CaZn2Sb2, (10-11) film, about 14 Å thick, with Sn for the outermost Zn; DFT-r2SCAN; electron affinity: 3.24 eV
LaMg$_4$Si$_3$ (P4/mmm), neutral Si vacancy (9-fold site), simulation box of 32 atoms; DFT-PBEsol; largest shift of a host atom: 0.328 Å
vacancy-ordered double perovskite Rb2SnBr6 (Fm-3m), (111) surface, 12.7 Å film; DFT (LDA); calculated smallest direct gap: 0.879 eV
AsCd$_2$I (P3m1), atomically thin sheet, 2 ML; PBE+D3(BJ) (remark: doubtful); work function: 4.28 eV